Calculations on TaIrAu (Imm2) with SevenNet-0 (machine-learned potential) (remark: doubtful: it relaxed to a cell whose proportions differ from the given one's by over 8%) yield a shear modulus (Hill average) of 29.11 GPa, a Young's modulus (Hill average) of 82.53 GPa, a Poisson's ratio (Hill average) of 0.417, a longitudinal speed of sound in a polycrystal of 3.324 km/s, a transverse speed of sound in a polycrystal of 1.253 km/s and an elastic Debye temperature of 164.6 K.